When an intermediate of the gas-phase ligand exchange YCp3 + Al(CH3)3 → Y(CH3)Cp2 + Al(CH3)2Cp (singlet state, old and new bonds both present) is calculated with ωB97X-D3(BJ), the Y–C distance (bond broken in the reaction) is 2.70 angstrom, the Y–C Mayer BO (bond cleaved in the reaction) is 1.07, the Al–C distance (bond broken in the reaction) is 2.02 angstrom, the Al–C Mayer BO (bond cleaved in the reaction) is 0.81, the Y-C bond distance (bond that forms during the reaction) is 2.64 angstrom and the Y-C MBO (bond formed on reaction) is 0.38.
We ran r2SCAN on HSE06 geometries on a complex of substitutional C on the B site and substitutional Al on the B site in hexagonal BN (at the measured lattice, charge 0, spin 1/2, about C1 symmetry, nucleus: N with 1 C at 1.43 Å and 2 B at 1.45 to 1.49 Å, 1.43 Å from the atom with the most spin) and found that its ¹⁴N nuclear quadrupole coupling constant is 2.47 MHz and its net spin within the atom's Voronoi cell is 0.016 electrons.